compound	space group	functional	result
Cs4KF5	I4	PET-MAD-S 1.6 (machine-learned potential)	Voigt–Reuss–Hill shear modulus 9.13 GPa; E_VRH 24.38 GPa; C11 44.43 GPa; C12 17.43 GPa; C13 11.43 GPa; C33 51.38 GPa
AlMgCa	P-62m	PET-OMat-S (machine-learned potential)	Voigt–Reuss–Hill shear modulus 15.22 GPa; E_VRH 39.98 GPa; C11 55.39 GPa; C12 25.30 GPa; C13 33.50 GPa; C33 35.15 GPa
Al3CuRu2	P4/mmm	SevenNet-l3i5 (machine-learned potential)	Voigt–Reuss–Hill shear modulus 52.24 GPa; E_VRH 140.3 GPa; C11 242.8 GPa; C12 132.2 GPa; C13 109.5 GPa; C33 178.2 GPa
Zn2CaPBr3	Pm	PET-OMAD-S+D3(BJ) (machine-learned potential)	Voigt–Reuss–Hill shear modulus 9.09 GPa; E_VRH 25.14 GPa; Poisson's ratio from the Hill-averaged bulk and shear moduli 0.383; longitudinal sound speed in the polycrystalline material 3.384 km s⁻¹; vt (polycrystal) 1.473 km s⁻¹; θD^el 169.4 K